{"formula": "Sn3Sb2As", "sg": "Immm", "xc": "LDA", "volume per atom [A^3/atom]": 26}
{"formula": "ordered GaP0.6As0.4(11-20) surface", "sg": "R3m", "case": "7.9 Å thick film", "xc": "r2SCAN+D4", "electron affinity (EA) [eV]": 4.0}
{"formula": "Ag2CuSn", "sg": "P21/m", "xc": "PW91", "remark": "doubtful: it includes the strain energy of another functional's geometry", "formation energy per atom [eV/atom]": 0.1}
{"formula": "magnesium orthostannate (Mg2SnO4)", "sg": "Pbam", "xc": "PBE", "remark": "doubtful: it includes the strain energy of another functional's geometry", "formation energy per atom [eV/atom]": -2.2}